Crystal & Symmetry & System & Theory & Result \\
\hline
Ru$_4$LaB$_4$ & P4$_2$/n, tetragonal & cerium incorporated on the lanthanum sublattice, sublattice concentration 1/4 & r²SCAN & N(E) within ~0.4 eV of E$_F$ 0.534 states/eV per atom \\
TlPt$_5$P & P4/mmm, tetragonal & neutral nitrogen interstitial defect, 28-atom supercell & r²SCAN & maximum host-atom displacement 0.644 Å \\